Calculated properties

- wurtzite AlN co-doped with Zn (12.5% of cation sites) and Ti (12.5% of cation sites), stress-free, Al36Zn6Ti6N48 SQS supercell, one configuration, monodomain: r²SCAN+rVV10 (remark: this method missed its lab check) piezoelectric coefficient d33 8.3 pm/V, piezoelectric coefficient d31 -3.2 pm/V, piezoelectric coefficient d15 -2.4 pm/V, d33,f piezo coefficient of a clamped thin film (c-axis direction) 5.77 pm/V
- wurtzite AlN co-doped with Li (4.17% of cation sites) and Ti (8.33% of cation sites), stress-free, Al42Ti4Li2N48 SQS supercell, one configuration, monodomain: LDA (remark: the same calculation in r2SCAN+rVV10 missed its lab check) piezoelectric coefficient d33 8.5 pm/V, piezoelectric coefficient d31 -3.3 pm/V, piezoelectric coefficient d15 -2.9 pm/V, d33,f piezo coefficient of a clamped thin film (c-axis direction) 5.90 pm/V
- wurtzite AlN co-doped with Be (4.17% of cation sites) and Si (4.17% of cation sites), stress-free, Al44Be2Si2N48 SQS supercell, one configuration, monodomain: r²SCAN+rVV10 (remark: this method missed its lab check) piezoelectric coefficient d33 4.9 pm/V, piezoelectric coefficient d31 -2.0 pm/V, piezoelectric coefficient d15 -2.3 pm/V, d33,f piezo coefficient of a clamped thin film (c-axis direction) 3.79 pm/V
- cation-codoped polar orthorhombic ZrO2 containing La (6.25% of cation sites) and W (3.12% of cation sites), fully relaxed, one Zr29La2WO64 special quasirandom structure (SQS), single-domain, x_1 along the long axis and x_3 along P, with P referenced to fluorite: r2SCAN (remark: not checked against measurements) piezoelectric coefficient d33 -2.1 pm/V, piezoelectric coefficient d31 -7.3 pm/V, piezoelectric coefficient d32 -3.0 pm/V, piezoelectric coefficient d15 -6.0 pm/V, piezoelectric coefficient d24 9.2 pm/V, d33,f piezo coefficient of a clamped thin film (c-axis direction) -4.78 pm/V
- wurtzite AlN co-doped with Li (16.7% of cation sites) and Ta (16.7% of cation sites), stress-free, Al32Li8Ta8N48 SQS supercell, one configuration, monodomain: LDA (remark: the same calculation in r2SCAN+rVV10 missed its lab check; uncertain, as one strain is very soft; functionals disagree widely) piezoelectric coefficient d33 131.5 pm/V
- wurtzite Al0.75Sc0.25N co-doped with Mg (8.33% of cation sites) and Si (8.33% of cation sites), stress-free, Al28Sc12Si4Mg4N48 SQS supercell, one configuration, monodomain: HSE06 (remark: the same calculation in r2SCAN+rVV10 missed its lab check) piezoelectric coefficient d33 15.6 pm/V, piezoelectric coefficient d31 -5.7 pm/V, piezoelectric coefficient d15 -2.7 pm/V, d33,f piezo coefficient of a clamped thin film (c-axis direction) 9.59 pm/V
- Gd-doped wurtzite Al0.83Sc0.17N with Gd on 4.17% of cation sites, stress-free, Al38Sc8Gd2N48 SQS supercell, one configuration, monodomain: r²SCAN+rVV10 (remark: this method missed its lab check) piezoelectric coefficient d33 10.7 pm/V, piezoelectric coefficient d31 -4.2 pm/V, piezoelectric coefficient d15 -3.3 pm/V, d33,f piezo coefficient of a clamped thin film (c-axis direction) 6.90 pm/V
- wurtzite AlN co-doped with Zn (8.33% of cation sites) and Ti (8.33% of cation sites), stress-free, Al40Zn4Ti4N48 SQS supercell, one configuration, monodomain: HSE06 (remark: the same calculation in r2SCAN+rVV10 missed its lab check) piezoelectric coefficient d33 7.3 pm/V, piezoelectric coefficient d31 -2.8 pm/V, piezoelectric coefficient d15 -2.3 pm/V, d33,f piezo coefficient of a clamped thin film (c-axis direction) 5.34 pm/V
- polar orthorhombic (Pca21) Hf0.5Zr0.5O2 with C on 12.5% of the cation sites, stress-free, one quasi-random Hf14Zr14C4O64 cell, single domain, axis 1 the long one and 3 along the polarization as counted from fluorite: PBEsol (remark: not checked against measurements; uncertain, as one strain is very soft; functionals disagree widely) piezoelectric coefficient d33 -5.4 pm/V
- polar orthorhombic (Pca21) ZrO2 with Gd on 3.12% of the cation sites, Ga on 3.12% of the cation sites and compensating vacancies on 1.56% of the O sites, stress-free, one quasi-random Zr30GdGaO63 cell, single domain, axis 1 the long one and 3 along the polarization as counted from fluorite: r²SCAN+rVV10 (remark: not checked against measurements) piezoelectric coefficient d33 -2.1 pm/V, piezoelectric coefficient d31 -0.6 pm/V, piezoelectric coefficient d32 -3.5 pm/V, piezoelectric coefficient d15 -0.9 pm/V, piezoelectric coefficient d24 12.3 pm/V, d33,f piezo coefficient of a clamped thin film (c-axis direction) -3.53 pm/V
- cation-codoped polar orthorhombic Hf0.5Zr0.5O2 containing Sc (3.12% of cation sites) and Ta (3.12% of cation sites), fully relaxed, one Hf15Zr15ScTaO64 special quasirandom structure (SQS), single-domain, x_1 along the long axis and x_3 along P, with P referenced to fluorite: r2SCAN (remark: not checked against measurements) piezoelectric coefficient d33 -1.7 pm/V, piezoelectric coefficient d31 -4.2 pm/V, piezoelectric coefficient d32 -2.2 pm/V, piezoelectric coefficient d15 -3.8 pm/V, piezoelectric coefficient d24 7.4 pm/V, d33,f piezo coefficient of a clamped thin film (c-axis direction) -3.52 pm/V
- wurtzite Ga0.75Sc0.25N with Gd on 12.5% of the cation sites, stress-free, one quasi-random Ga30Sc12Gd6N48 cell, single domain: r²SCAN+rVV10 (remark: this method missed its lab check) piezoelectric coefficient d33 19.0 pm/V, piezoelectric coefficient d31 -7.4 pm/V, piezoelectric coefficient d15 -3.7 pm/V, d33,f piezo coefficient of a clamped thin film (c-axis direction) 10.31 pm/V
- wurtzite GaN with Ca on 16.7% of the cation sites and Ti on 16.7% of the cation sites, stress-free, one quasi-random Ga32Ca8Ti8N48 cell, single domain: r²SCAN+rVV10 (remark: this method missed its lab check) piezoelectric coefficient d33 8.0 pm/V, piezoelectric coefficient d31 -3.4 pm/V, piezoelectric coefficient d15 -4.0 pm/V, d33,f piezo coefficient of a clamped thin film (c-axis direction) 4.81 pm/V
- Y,Ge-codoped polar orthorhombic (Pca2_1) Hf0.5Zr0.5O2 with Y on 12.5% and Ge on 6.25% of the cation sites and compensating vacancies on 3.12% of the O sites, fully relaxed, one Hf13Zr13Y4Ge2O62 special quasirandom structure (SQS), single-domain, x_1 along the long axis and x_3 along P, with P referenced to fluorite: r2SCAN (remark: not checked against measurements; functionals disagree widely) piezoelectric coefficient d33 -2.0 pm/V, d33,f piezo coefficient of a clamped thin film (c-axis direction) -3.02 pm/V
- wurtzite GaN with Sc on 16.7% of the cation sites, with the dopants filling adjacent basal planes in turn, stress-free, Ga40Sc8N48 cell, single domain: PBEsol (remark: the same calculation in r2SCAN+rVV10 missed its lab check) piezoelectric coefficient d33 3.7 pm/V, piezoelectric coefficient d31 -1.8 pm/V, piezoelectric coefficient d15 -4.8 pm/V, d33,f piezo coefficient of a clamped thin film (c-axis direction) 2.57 pm/V
- hexagonal wurtzite AlN containing indium on 16.7% of cation sites, arranged as whole columns along [0001], relaxed lattice, Al40In8N48 simulation cell, single ferroelectric domain: HSE06 (remark: the same calculation in r2SCAN+rVV10 missed its lab check) piezoelectric coefficient d33 5.3 pm/V, piezoelectric coefficient d31 -2.3 pm/V, piezoelectric coefficient d15 -3.3 pm/V, d33,f piezo coefficient of a clamped thin film (c-axis direction) 3.97 pm/V